DFT results

SrCuPuSe3 (Cmcm)
functional: r2SCAN+rVV10 shifted to the HSE06 gap
calculated optical absorption onset relative to Eg: 0.33 eV
absorption threshold for vertical transitions at α = 10 μm⁻¹: 1.86 eV
direct absorption coefficient at 589 nm: 4.5 per μm
η_max of an ideal 0.5 μm thick solar cell (direct transitions only): 23.4 %

Cs2KMnCl6 (I4/mmm)
functional: r2SCAN+U+rVV10 shifted to the HSE06 gap
calculated optical absorption onset relative to Eg: 0.07 eV
absorption threshold for vertical transitions at α = 10 μm⁻¹: 2.88 eV
direct absorption coefficient at 589 nm: 2.1 per μm
η_max of an ideal 0.5 μm thick solar cell (direct transitions only): 18.5 %